Computed values

At the r2SCAN+D3(BJ) level, BiAsSe2Te in P21/m (at 3 GPa) shows a unit cell dimension a of 6.947 Å, a b of 3.995 Å, a lattice parameter c of 9.674 Å, a ρ of 7.239 g/cm3, an average nearest-neighbor distance ⟨dNN⟩ of 2.673 Å and an average nearest-neighbor distance at the 3-coordinate As site of 2.540 Å. At the PBEsol on HSE06 bands + spin-orbit coupling level, tetragonal ordered Cd₀.₅Zn₀.₅S in P4̄m2, #115 shows a spherically averaged electron mobility μn (300 K) of 409.0 cm2/V·s, an in-plane (basal) electron mobility at 300 K of 408.1 cm2/V·s, an electron mobility along the c axis at 300 K of 410.9 cm2/V·s, a μn (∥ stress, 300 K) of 410.9 cm2/V·s, a mean transverse electron mobility (⊥ to the loading axis, 300 K) of 408.1 cm2/V·s and a directionally averaged hole mobility at 300 K of 42.30 cm2/V·s. At the GGA-PBEsol level, tetragonal InRbS₂ in I4/mcm, #140 shows a hole eff. mass (directional harmonic avg.) of 0.716 m₀, a shear modulus (VRH average) of 14.43 GPa, an E_VRH of 36.34 GPa, a C11 of 45.83 GPa and a C12 of 9.39 GPa. At the HSE06 hybrid DFT level, rhombohedral LiSbTe₂ in R3̄m, #166 shows an electron effective mass m* of 0.17 m₀.